Simulation summary

We ran Boltzmann equation in r2SCAN+rVV10, with Si's mass set to 118.7 on ordered Sn₀.₃₇₅Ge₀.₅Si₀.₁₂₅ [P4̄3m] (temperature: 300, mass of: Si, mass: 118.7) and found that its relative coherence contribution to the lattice thermal conductivity at room temperature (BTE, r2SCAN, one element's mass changed) is 0.71 %, its Γ_4ph/Γ_total of heat-carrying phonons at room temperature (r2SCAN, BTE, mass of one element changed) is 12.1 %, its phonon mean free path at 50% cumulative lattice thermal conductivity at room temperature (BTE, r2SCAN, one element's mass changed) is 336.7 nm, its a-axis lattice thermal conductivity κ_lat at room temperature with mass substitution on one element (r2SCAN, phonon BTE) is 32.04 W/mK, its b-axis lattice thermal conductivity at room temperature (BTE, r2SCAN) with the atomic mass of one element changed is 32.04 W/mK and its c-axis lattice thermal conductivity at room temperature from the Boltzmann transport equation in r2SCAN with the atomic mass of one element altered is 32.04 W/mK.
When RuBeSi [Fdd2] (temperature: 300, mass of: Be, mass: 24.3) is calculated with Boltzmann equation in r2SCAN, with Be's mass set to 24.3, the relative coherence contribution to the lattice thermal conductivity at room temperature (BTE, r2SCAN, one element's mass changed) is 1.29 %, the Γ_4ph/Γ_total of heat-carrying phonons at room temperature (r2SCAN, BTE, mass of one element changed) is 3.5 %, the phonon mean free path at 50% cumulative lattice thermal conductivity at room temperature (BTE, r2SCAN, one element's mass changed) is 44.0 nm, the a-axis lattice thermal conductivity κ_lat at room temperature with mass substitution on one element (r2SCAN, phonon BTE) is 19.11 W/mK, the b-axis lattice thermal conductivity at room temperature (BTE, r2SCAN) with the atomic mass of one element changed is 21.57 W/mK and the c-axis lattice thermal conductivity at room temperature from the Boltzmann transport equation in r2SCAN with the atomic mass of one element altered is 16.98 W/mK.